Simulation summary

bare Mo(110), Mo(C6H6)2 adsorbed on a full inhibitor layer of (dimethylamino)trimethylsilane (bound by SiMe3(NMe2) → SiC5H14N* + ½ H2; 2.0 per nm²), 1.54 nm² cell by optB88-vdW//r²SCAN+rVV10 (remark: not checked against measurements; a structure isn't fully relaxed) => E_ads of the molecule (negative = bound) -0.77 eV
ordered Ga₀.₁₂₅Al₀.₈₇₅N in Cm, #8, Na at an interstitial site, an ordered alloy by DD-RSH-CAM (remark: this charge state isn't settled) => nearest-neighbor Na-N distance (charge state -1) 2.21 Å
gas-phase reaction WF6 + SiH(NH2)3 → WHF5 + SiF(NH2)3, second reactant: a molecular model of a hydride on nitride; surface modeled: silicon nitride by ωB97M-V//ωB97X-D3(BJ) (remark: not checked against measurements; part of the path wasn't followed, so the barrier may be higher) => ΔH‡ (298 K, singlet path, vs. separated reactants) 48.3 kJ/mol
Ti guest atoms at the symmetric (101̄2)[12̄10] tilt boundary of hcp Ru, substituting for Ru, 5.84 solute atoms per nm² by r²SCAN + Landauer transport (remark: this method missed its lab check on pure metals' clean boundaries; may not be converged) => added area-specific resistance vs. the undoped boundary 0.123 fΩ m², resistance–area product (RA) 0.667 fΩ m², average reflection probability R 53.7 %, Landauer conductance divided by cross-sectional area 0.8056 ×10¹⁵ S/m²
the gas-phase dissociative electron attachment e⁻ + LaMe2(OH) → LaMe2 + OH⁻ by r²SCAN-D4//ωB97X-D3(BJ) (remark: not checked against measurements) => thermochemical onset at 0 K 3.51 eV
gas-phase dissociative ionization e⁻ + BMe2(StBu) → BMe2⁺ + StBu + 2 e⁻ by ωB97M-V//ωB97X-D3(BJ) (remark: not checked against measurements) => thermochemical onset at 0 K 10.41 eV
In/Nb co-substituted Pca2₁ ZrO₂ (In on 3.12% of cation sites, Nb on 3.12% of cation sites), stress-free, one quasi-random Zr30InNbO64 cell, single domain, axis 1 the long one and 3 along the polarization as counted from fluorite by r²SCAN+rVV10 (remark: not checked against measurements) => second-order elastic constant C44 86 GPa, second-order elastic constant C55 87 GPa, second-order elastic constant C66 124 GPa
non-crystalline In–Ga–Zn oxide with [In]:[Ga]:[Zn] = 2:2:1, O atom (bonded to 2 In, 1 Ga and 1 Zn; 3.80 Å from the defect) at interstitial H (charge -1; as a hydroxyl; nearest metals Zn at 2.6 Å, In at 2.7 Å, In at 2.8 Å, In at 3.0 Å and Ga at 3.2 Å) by r2SCAN (remark: not checked against measurements; a learned potential made the glass; metals trap two of the electrons, and in HSE06 such forms are almost never as stable as charge +1; includes a lasting rearrangement of the glass; without the cell's charged background, about 0.2 eV higher per unit of positive charge; with the core hole its sign may differ) => ΔEB(O 1s, initial state) with respect to the pristine-film O average -0.43 eV, ΔEB(O 1s, initial state) with respect to the same site in the defect-free cell -0.37 eV